compound  system  theory  remark  ΔE‡ from the separately adsorbed reactants [eV]
the reaction CH3CH(CH3)NCHCNC(CH3)CH3* + O* → CH3CH(CH3)NCHCNC(CH2)CH3* + OH* on Ni(111)  -  optB88-vdW//rev-vdW-DF2  the same calculation in rev-vdW-DF2 missed its lab check  0.86
Mo(CH$_{3}$)I$_{3}$* + H* → MoI$_{3}$* + CH$_{4}$* on Mo(110)  -  optB88-vdW//rev-vdW-DF2  the same calculation in rev-vdW-DF2 missed its lab check; the path may rise further; only an estimate, as no saddle converged  0.96
cyclo[C(CHCH$_{2}$)CHCHCHCHCH]* + O* → cyclo[C(CHCH)CHCHCHCHCH]* + OH* on Ru(10$\bar{1}$1)  -  r2SCAN+rVV10//rev-vdW-DF2  the same calculation in rev-vdW-DF2 missed its lab check  1.49
MoBr* + H* → Mo* + HBr* on Mo$_{5}$Si$_{3}$ (110), Si-terminated surface  -  RPBE//rev-vdW-DF2  the saddle is mainly another motion than the bond's breaking; the top lies below the separated reactants or products  2.20
reaction IrCp(CO)2* + O* → IrCp(CO)* + CO2* on Ir(211)  -  optB88-vdW//rev-vdW-DF2  the same calculation in rev-vdW-DF2 missed its lab check; a pose with a barely broken bond is lower; a lower path, on which other bonds change too, may exist; only an estimate, as no saddle converged  1.85
reaction Ni(tmeda)Cl2* + Si* → Ni(tmeda)Cl* + SiCl* on Ni-terminated δ-Ni2Si(100) (axes b < a < c)  tmeda: tetramethylethylenediamine  rev-vdW-DF2  this method missed its lab check; the surface itself rearranges  0.81
reaction Co(tmeda)Cl2* + H* → Co(tmeda)Cl* + HCl* on Al/Co-terminated CoAl(110)  tmeda: tetramethylethylenediamine  RPBE//rev-vdW-DF2  may include the slab's own magnetism; only an estimate, as no saddle converged  1.30
surface reaction Al(CH3)2ClF(ads) + RuF4(ads) → Ru(CH3)F4(ads) + Al(CH3)ClF(ads) on Al-terminated RuAl(100)  -  RPBE//rev-vdW-DF2  the barrier may be too low, as DFT didn't follow the whole path  1.39
the reaction Al(C2H5)3Cl* + Rh(CO)2* → Al(C2H5)2Cl* + Rh(C2H5)(CO)2* on Al/Rh-terminated RhAl(110)  -  r2SCAN+rVV10//rev-vdW-DF2  the same calculation in rev-vdW-DF2 missed its lab check; only an estimate, as no saddle converged  0.62
the reaction TiF* + H* → Ti* + HF* on Al-terminated γ-TiAl(110)  -  rev-vdW-DF2  this method missed its lab check; the saddle is only one stage's, and another may be higher; DFT didn't follow the whole path; the top lies below the separated reactants or products  2.48
the reaction dmap* + NH3* → Hdmap* + NH2* on Cu(111)  Hdmap: 1-dimethylamino-2-propanol, dmap: 1-dimethylamino-2-propoxide  rev-vdW-DF2  this method missed its lab check  0.91
surface reaction MoF$_{6}$_ads + H_ads → MoF$_{5}$_ads + HF_ads on Si-terminated tetragonal MoSi$_{2}$(112)  -  r2SCAN+rVV10//rev-vdW-DF2  the same calculation in rev-vdW-DF2 missed its lab check; a much lower path may exist; only an estimate, as no saddle converged; further bonds break past the saddle  2.68
ScHBr$_{2}$* + H* → ScBr$_{2}$* + H$_{2}$* on Al$_{3}$Sc(111) (Al/Sc termination)  -  optB88-vdW//rev-vdW-DF2  the same calculation in rev-vdW-DF2 missed its lab check; the saddle is only one stage's, and another may be higher; DFT didn't follow the whole path  0.90
Al(N(CH$_{3}$)$_{2}$)3* + TaF$_{5}$* → Al(N(CH$_{3}$)$_{2}$)3F* + TaF$_{4}$* on the Al-terminated Al$_{3}$Ta(110) surface  -  rev-vdW-DF2  this method missed its lab check; the barrier may be too low, as DFT didn't follow the whole path  0.79
reaction step from Al(CH$_{3}$)$_{3}$Cl* and Rh(CO)$_{2}$* to Al(CH$_{3}$)$_{2}$Cl* and Rh(CH$_{3}$)(CO)$_{2}$* on the Rh(111) facet  -  rev-vdW-DF2  this method missed its lab check; a pose with a barely broken bond is lower; the barrier may be too low, as DFT didn't follow the whole path; only an estimate, as no saddle converged  0.19
the reaction HfI* + H* → Hf* + HI* on Si-terminated HfSi(210) (axes b < c < a)  -  r2SCAN+rVV10//rev-vdW-DF2  the same calculation in rev-vdW-DF2 missed its lab check; only an estimate, as no saddle converged  2.92
reaction NbCp2* + H* → Nb(Cp)* + CpH* on Si-terminated NbSi2(10-12)  -  RPBE//rev-vdW-DF2  a lower path, on which other bonds change too, may exist; the barrier may be far too high, as the path may not begin at the reactant's lowest pose; only an estimate, as no saddle converged  1.17
the reaction AlBr* + H* → Al* + HBr* on Al-terminated Al3Ti(110)  -  optB88-vdW//rev-vdW-DF2  the same calculation in rev-vdW-DF2 missed its lab check; only an estimate, as no saddle converged  1.87
Langmuir–Hinshelwood step IrCl(CO)$_{3}$(a) + Al(a) → Ir(CO)$_{3}$(a) + AlCl(a) on the Al/Ir-terminated (110) face of IrAl  -  optB88-vdW//rev-vdW-DF2  the same calculation in rev-vdW-DF2 missed its lab check; only an estimate, as no saddle converged  0.02
WO$_{2}$(CH$_{3}$)Cl* + H* → WO$_{2}$Cl* + CH$_{4}$* on W(110)  -  r2SCAN+rVV10//rev-vdW-DF2  the same calculation in rev-vdW-DF2 missed its lab check; the saddle is only one stage's, and another may be higher; DFT didn't follow the whole path  1.37
Hf(NH)Cl$_{4}$* + H* → Hf(NH)Cl$_{3}$* + HCl* on HfN(100) (Hf/N termination)  -  r2SCAN+rVV10//rev-vdW-DF2  the same calculation in rev-vdW-DF2 missed its lab check; the program warned about an electronic state; only an estimate, as no saddle converged; a reactant or product has no intact minimum  3.11
Langmuir–Hinshelwood reaction of Ta(NH)Br* with H* yielding Ta(NH)* and HBr* on N-terminated epsilon-TaN(10$\bar{1}$1)  -  rev-vdW-DF2  this method missed its lab check; only an estimate, as no saddle converged; the top lies below the separated reactants or products  2.60
Mo(NH)Cl$_{3}$* + H* → Mo(NH)Cl$_{2}$* + HCl* on the Mo/N-terminated β-Mo$_{2}$N(001) surface  -  RPBE//rev-vdW-DF2  the program warned about an electronic state; the saddle is mainly another motion than the bond's breaking  2.47
MoH* + H* → Mo* + H$_{2}$* on Mo$_{3}$Si (110), Si-terminated surface  -  r2SCAN+rVV10//rev-vdW-DF2  the same calculation in rev-vdW-DF2 missed its lab check; the saddle is only one stage's, and another may be higher; DFT didn't follow the whole path  1.01